Calculated properties

At the LAK on r2SCAN geometries level, an O atom (bonded to 1 In, 1 Ga and 1 Zn; 3.39 Å from the defect) at an O vacancy (charge 0; the missing O was bonded to 3 In; nearest metals In at 1.8 Å, In at 2.0 Å, In at 2.5 Å, Zn at 3.4 Å and Ga at 3.5 Å) in amorphous In-Ga-Zn oxide (In:Ga:Zn = 2:3:1) (remark: such values missed their lab check; a learned potential made the glass) shows a ¹⁷O C_Q of 3.38 MHz. At the LAK with a full core hole on r2SCAN geometries level, an O atom (neighbours Ga at 1.87 Å (which has 5 O), Ga at 1.95 Å (6 O), Ga at 1.98 Å (5 O), Ga at 2.34 Å (4 O); 3.74 Å from the defect) at an O vacancy (charge 0; the missing O was bonded to 3 Ga; nearest metals Ga at 1.5 Å, Ga at 1.6 Å, Ga at 2.2 Å, Ga at 3.1 Å and Zn at 3.5 Å) in amorphous Ga-Zn-O with Ga:Zn = 5:1 (broadening = 1 eV, energy calibrated to expt. ZnO peak) (remark: not checked against measurements; a learned potential made the glass) shows a peak absorption cross section at the oxygen K edge (1st peak out of 3) of 1.27 Mb, a maximum cross-section σ_max of O K-edge absorption peak 2 of 3 of 0.77 Mb and an O K-edge XAS peak height (absolute cross section, 3rd of 3 peaks) of 0.43 Mb. At the PBEsol at r2SCAN's lattice level, a substitutional nitrogen impurity at the oxygen site (N(O)) in cassiterite (SnO₂) (charge -1, C2v symmetry, local vibrational mode: the only one, mainly a stretch of Sn-N) (remark: its lab check passed, but had no case like this) shows a harmonic wavenumber ν̃ of 856 1/cm. According to PBEsol, Pb/Cu(111) (single adatom) (remark: the same calculation in r2SCAN+rVV10 missed its lab check on metal adatoms) has an adsorption energy referenced to the isolated gas-phase atom (negative if bound) of -3.519 eV. According to rev-vdW-DF2//r2SCAN+rVV10, the etch step (*Si)(*SiH)2Si(OH) + HF(g) → (*SiH)2SiF(OH) + *SiH (HF breaking the Si-Si back bond) on H-covered Si(110) with one adatom bound to each topmost Si (A_cell = 1.25 nm²) (remark: not checked against measurements) has an adsorption energy of the pre-reaction complex (negative if exothermic) of -0.43 eV and a reaction energy ΔEr (product relative to isolated reactants) of -0.85 eV. According to G0W0@ωB97X-D3(BJ)//ωB97X-D3(BJ), gaseous SeH(iPr) (name: hydrido(isopropyl)selenium) (remark: not checked against measurements) has a binding energy of occupied level 11, counted from the highest, with levels of like energy grouped of 22.4 eV and a binding energy of occupied level 12, counted from the highest, with levels of like energy grouped of 25.6 eV. At the r2SCAN on r2SCAN+rVV10 geometries level, intact adsorbed SiHCl3 on hydroxylated wz-ZnO(0001) (5.6 μ-OH nm⁻²) (surface coverage 0.92 nm⁻²) (remark: the slab has an unscreened polarization field; at best metastable, as a reacted form is lower; a bond of the surface opens) shows a ΔE_vac (adsorbate-covered minus adsorbate-free surface) of 1.67 eV. At the r2SCAN level, interstitial nickel diffusion in hafnon (HfSiO₄) (path: the lowest for long-range travel along one line, charge 0) (remark: not checked against measurements) shows an Em(ΔV/V0 = -1.5%, hydrostatic strain) of 0.178 eV, an Em(ΔV/V0 = +1.5%, hydrostatic strain) of 0.169 eV, an activation energy for migration under -2% biaxial strain in the (001) plane of 0.232 eV, an activation energy for migration under +2% biaxial strain in the (001) plane of 0.122 eV, a migration energy at -1% strain under uniaxial stress along [100], most favorable orientation of 0.212 eV and a migration energy at +1% strain under uniaxial stress along [100], most favorable orientation of 0.181 eV. At the r2SCAN+rVV10 level, Ag(100) + 24.1 F/nm² (adsorbed on the bare surface) (1.33 nm² slab cell) (remark: a rebuilt layer, which a real surface needn't reach; from a provisional projection) shows an initial mean ICOHP of intact Ag–Ag backbonds, surface Ag later bonded to 4 added F of -0.60 eV and an average back-bond ICOHP to Ag after surface modification (unbroken bonds, surface Ag with 4 added F) of -0.50 eV. According to LDA, the AbC AbC-stacked SnSSe/SnSe₂ heterobilayer with SnSSe on top, ordered S-Sn-Se from the bottom (sites labeled bottom to top, uppercase for anions and lowercase for cations, strained to the same lattice parameter) (remark: not checked against measurements) has a valence band maximum with respect to the top-surface vacuum level of -5.895 eV and a CBM energy referenced to the top-surface vacuum level of -5.377 eV. At the r2SCAN level, interstitial silicon diffusion in Ta₅N₆ (space group P6₃/mcm, #193) shows a Bader charge of Si in the lowest-energy configuration of 3.04 e, a magnetic moment of Si in the lowest-energy state of 0 Bohr magnetons, a ΔV_rel (ground state) of 2.5 Å^3 and a closest Si-N contact in the lowest-energy structure of 1.92 Å. According to B3LYP-D4/C-PCM, the intermediate in the aqueous cleavage of the Si-Cl bond of Si(SiH3)3-Cl (a cluster model of silicon after a halogen's etch) by HF (1 further explicit water, etchant at 1 mol/L, associative path; at this point: adduct) has a distance between the central Si and the leaving Cl of 2.531 Å, a length of the new Si-F bond of 1.829 Å and an angle between the newly bound group and the leaving group at the reaction center of 179 deg. According to r2SCAN, an In atom (bonded to 6 O at 2.09 to 2.52 Å) in amorphous In-Ga-O with In:Ga = 1:5 (sample 5, generated by quenching, no defect introduced) (remark: such values missed their lab check, which had only other elements; a learned potential made the glass) has a C_Q (e²qQ/h) of ¹¹⁵In of 243 MHz and an electric field gradient asymmetry parameter of 0.24. At the TASK on r2SCAN geometries level, Si (Fd-3m) with S on 3.12% of the Si sites (1.5×10²¹ cm⁻³) (periodic array of neutral dopants, at the undoped r2SCAN lattice, no spin-orbit coupling) (remark: not checked against measurements; its carriers are neither clearly free nor bound; the conduction band edge is ill-defined) shows a doping-induced shift of the lowest level of the split conduction band edge of -0.409 eV, a spectral weight of the lowest CBM-derived level of 57 %, a dopant-induced shift of the second-lowest CBM sublevel of 0.230 eV and a spectral weight of the second-lowest CBM-derived level of 36 %. According to LC-ωPBE-D3(BJ)/SMD//B3LYP-D4, the conversion of SiF₃(CH₂CH₃) and HF to CH₃(CH₃) and SiF₄ in an aqueous medium (1 mol dm⁻³ in pure water, undissociated forms, no explicit solvent) (remark: checked against only a few measurements; the continuum hydrates HF too weakly) has a Gibbs free energy of reaction at 25 °C of -93.6 kJ/mol. At the HSE06 on r2SCAN geometries level, an In atom (bonded to 6 O at 2.09 to 2.61 Å) in amorphous In-Zn-O with In:Zn = 5:1 (sample 3, generated by quenching, no defect introduced) (remark: such values missed their lab check, which had only other elements; a learned potential made the glass) shows a C_Q (e²qQ/h) of ¹¹⁵In of -267 MHz. At the r2SCAN level, Nb at the Σ13 (31-40)[0001] symmetric tilt grain boundary in hcp Ru (substituting on the most compressed Ru site, one solute atom per 0.83 nm²) (remark: this method missed its lab check) shows an E_seg vs. substitutional solute in bulk Ru (E_seg < 0: segregation favored) of -0.21 eV. According to r2SCAN ΔSCF on r2SCAN+rVV10 geometries, a Cl atom (bonded to Hf, and to Ti of the surface; one of 3 alike) of intact adsorbed HfCl4 on bare anatase TiO2(101) (coverage 0.86 per nm²) (remark: not checked against measurements) has a Cl 2p3/2 core-level shift (CLS) from the line of Cl bound to Hf in gas-phase HfCl₄ of -2.29 eV, an initial-state contribution to the chlorine 2p3/2 chemical shift from chlorine bonded to hafnium in HfCl₄ vapour of -0.73 eV and a final-state contribution to the Cl 2p3/2 core-level shift relative to Cl bonded to Hf in gas-phase HfCl₄ of -1.56 eV. At the DD-PBE0 on HSE06 geometries level, the nitrogen-sulfur pair (Nᵢ–S(C)) in 4H-SiC (4H polytype, charge 0, spin 1/2, on the hexagonal site of C, about C1 symmetry, nucleus: C with 4 Si at 1.84 to 1.88 Å, 1.84 Å from the atom with the most spin) (remark: this charge is never the stable one) shows a ¹³C isotropic hyperfine parameter a_iso of 38.5 MHz, a dipolar part of the ¹³C hyperfine interaction, (A∥ − A_iso)/2 of 2.06 MHz and a N↑ − N↓ in the atom's Voronoi cell of 0.036 electrons. According to HSE06 on r2SCAN geometries, an O atom (bonded to 1 Ga and 3 Zn at 1.84 to 2.10 Å) in amorphous Ga-Zn-O with Ga:Zn = 1:1 (sample 6, generated by quenching, no defect introduced) (remark: such values missed their lab check; a learned potential made the glass) has a ¹⁷O C_Q of -1.62 MHz. According to PBEsol on HSE06 geometries, an O vacancy with 2 N in place of 2 O beside it (charge +3; spin moment 1 μB; 0.5 Å into the amorphous Al2O3 from the interface; nearest its centre are N at 0.7 Å, N at 1.1 Å and Al at 2.0 Å) in a stack of amorphous Al2O3 on amorphous InGaZnO4 (remark: atoms' shifts narrowly missed their lab check; one small model of the interface; includes a wider rearrangement of the stack; an unsure alignment; atoms move off their sites) has an O 1s ΔBE due to the defect (initial state, single atom, r = 2.9 Å from the defect centre) of 0.44 eV, an Al 2p ΔBE due to the defect (initial state, single atom, r = 2.9 Å from the defect centre) of 0.65 eV, an Al 2p ΔBE due to the defect (initial state, single atom, r = 3.0 Å from the defect centre) of 0.32 eV, an O 1s ΔBE due to the defect (initial state, single atom, r = 3.1 Å from the defect centre) of 0.18 eV, a defect-induced ΔEB(O 1s) (initial state, one atom 3.2 Å from the defect center, lower of 2 distinct values there) of 0.61 eV and an initial-state O 1s core-level shift (CLS) in binding energy due to the defect for a single atom at 3.2 Å from its centre (higher in value of 2 inequivalent sites there) of 0.68 eV. At the r2SCAN ΔSCF on r2SCAN+rVV10 geometries level, a C atom (in a molecule with no bond to the surface; bonded to 2 C; one of 2 alike) of intact adsorbed 3-hexyne on α-cristobalite SiO2(101) with 2.4 OSiMe3 and 2.4 OH per nm² (coverage 0.61 per nm²) (remark: its lab check passed, but had no case like this; one of several forms of this termination; at best metastable, as a reacted form is lower) shows a C 1s core ionization energy (relative to the vacuum level of the surface with no adsorbate, calibrated using one experimental peak) of 289.44 eV. According to HSE06, a near-interface O vacancy with N incorporated in an amorphous Al₂O₃/bixbyite In₂O₃(001) stack (5.2 Å from interface 1 on the amorphous Al₂O₃ side) (remark: one site in one model; the passivant doesn't stay bonded at the defect; its depth differs with its charge) has a total spin magnetic moment (q = +5) of 0.00 Bohr magnetons, a shortest bond distance from the N atom, to a neighbouring O, charge state +5 of 1.148 Å and an atomic charge of N in the intrinsic atomic orbital basis, charge state +5 of 0.35 e. According to RPBE on r2SCAN geometries, a substitutional iron impurity at the molybdenum site (Fe(Mo)) in MoC (space group P6̄m2, #187) has a μ(Fe) of 0 Bohr magnetons. According to ωB97M-V/SMD//B3LYP-D4 with 12 explicit outer waters, aqueous [V(H2PO4)(H2O)5]²⁺ (octahedral, triplet, ligand bound by 1 phosphoryl O, protonated at phosphoryl O ×2; ligand, in any protonation state: phosphate) has a Σq_IAO(outer H2O) of 0.80 e. At the HISS level, an O vacancy near the interface of amorphous La2O3 on amorphous SiO2 (5.8 Å into the amorphous La2O3 from interface 2, at a site bonded to 3 La) (remark: one site in one model; the glass itself may hold the carrier; the same calculation in HSE06 missed its lab check) shows a thermodynamic transition level ε(+1/0) relative to the valence band maximum of amorphous La₂O₃ of 4.81 eV. According to harmonic transition-state theory on optB88-vdW//rev-vdW-DF2, the reaction Ir(Cp)* → Ir(cyclo[CCHCHCHCH])* + H* on Ir(211) (remark: the same calculation in rev-vdW-DF2 missed its lab check on barriers; an adsorbate's ring lies on the surface, and has nearly left its metal) has a log10 of the reverse rate constant in s⁻¹ at 300 °C, per site at unit coverages of 5.9. According to HISS, a substitutional nitrogen impurity at the oxygen site (N(O)) in hexagonal La₂O₃ (μ_tot(q = +1) = 0 μB, μ_tot(q = 0) = 1 μB, q = +1 in a metastable atomic configuration) (remark: one charge is never the lowest (negative U); a lower electronic state was found; such values missed their lab check) has a vertical photoluminescence energy for electron capture at charge +1 of 4.47 eV. At the r2SCAN on r2SCAN+rVV10 geometries level, the reaction La-O + H2 → La-H + H-O of one molecule with one La-O bond in amorphous LaAlO3 (at one 2.5 Å bond picked as typical, with the attacked La bonded to 8 O, and the leaving O to 1 Al and 3 La at angles of 92°, 98° and 104° to the bond) (remark: barely checked against measurements; a learned potential made the glass; other bonds change too; probably about 0.2 eV too low, to judge by coupled cluster on molecules; the search is unsure in glasses with a metal; includes the molecule's move from another atom, where it may react more easily; leaves out any barrier to the bond's final parting) shows an activation barrier ΔE‡ referenced to the molecule's most stable precursor state at the bond of 0.80 eV. According to rev-vdW-DF2, MoF₆ on θ-TaN(0001) carrying a complete NH overlayer in the lattice sites of the next N layer (undissociated, 1.12 molecules/nm²) (remark: not checked against measurements; an idealized termination; a bond of the surface opens) has an adsorption energy, negative when adsorption is favourable of -0.97 eV. According to r2SCAN ΔSCF on r2SCAN+rVV10 geometries, a surface Ga atom (bonded to 4 N, and to Al of the adsorbate; 1.1 Å below the adsorbate-free surface's top heavy atom) beside reacted AlEt3 (split into C2H5Al (on Ga and N) and 2 × C2H5 (on Ga)) on clean GaN(101̄0) slab (surface coverage 1.01 nm⁻²) (remark: its lab check passed, but had no case like this; its calibration, in a metal, may not carry over; other products may be lower) has a Ga 2p3/2 core ionization energy (relative to the vacuum level of the surface with no adsorbate, calibrated using one experimental peak) of 1121.77 eV. According to r2SCAN+rVV10, the ligand transfer Cl* + HI → I* + HCl, which hands I to a top La atom (originally bonded to 8 Cl) on LaCl₃(101̄0) surface (1.96 nm² slab cell) (remark: not checked against measurements) has an adsorption energy of the unreacted molecule (negative = exothermic) of -0.44 eV, a reaction energy at infinite separation of both reactants and products of 0.16 eV, an energy of the adsorbed products relative to the separated reactants, before desorption of -0.20 eV, a desorption energy (E_des) of the gas-phase product of 0.37 eV and an overall reaction energy for the lowest-energy surface structure found, separated reactants to separated products of -0.05 eV.